Computed values

Calculations on gaseous P(SiH3)3 (name: tris(silyl)phosphine) with B2GP-PLYP-D3(BJ)//ωB97X-D3(BJ) (remark: not checked against measurements; the ion is at best metastable) yield an EA_ad of -0.19 eV and a vertical detachment energy of the anion of 1.41 eV. With PBE0-D3(BJ)//ωB97X-D3(BJ), we obtain for gaseous GaMe2(NH2) (name: amidodimethylgallium) (remark: not checked against measurements; the ion is at best metastable) an EA_ad of -0.26 eV and a vertical detachment energy of the anion of 0.46 eV. Calculations on gaseous SiH2(PMe3) (name: dihydrido(trimethylphosphine)silicon) with CCSD(T)//ωB97X-D3(BJ) (remark: not checked against measurements; the ion is at best metastable; a dipole-bound anion wouldn't show in this basis) yield an adiabatic electron affinity (anion is a weakly bound complex of fragments) of -0.31 eV. Calculations on gaseous Mo(NCMe) (name: (acetonitrile)molybdenum) with CCSD(T)//ωB97X-D3(BJ) (remark: not checked against measurements; a ground state's spin is unsure) yield an EA_ad of 0.72 eV and a vertical detachment energy of the anion of 0.74 eV. Calculations on gaseous TiOF (name: fluorooxotitanium) with r2SCAN-D4//ωB97X-D3(BJ) (remark: not checked against measurements; an electronic state is unsure; a ground state's spin is unsure) yield an EA_ad of 1.49 eV. With B2GP-PLYP-D3(BJ)//ωB97X-D3(BJ), we obtain for gaseous Si2H5(NiPr2) (name: (diisopropylamino)disilane) (remark: the ion is at best metastable) an EA_ad of -0.74 eV. With CCSD(T)//ωB97X-D3(BJ), we obtain for gaseous LuCl (name: lutetium monochloride) (remark: not checked against measurements; includes a large, rough spin-orbit shift; more diffuse functions might bind the anion more) an EA_ad of 0.38 eV and a vertical detachment energy of the anion of 0.38 eV. With ωB97M-V//ωB97X-D3(BJ), we obtain for gaseous Al(vinyl) (name: vinylaluminium) (remark: not checked against measurements; more diffuse functions might bind the anion more; the ion is at best metastable) an EA_ad of -0.01 eV and a vertical detachment energy of the anion of 0.02 eV.